First-principles data

formula  symmetry  case  functional  mean distance from Se to its 4 nearest neighbours [Å]  mean distance from S to its 4 nearest neighbours [Å]
FeSeS  P2/m  1 + 1 superlattice  DFT (PBEsol)  2.333  2.314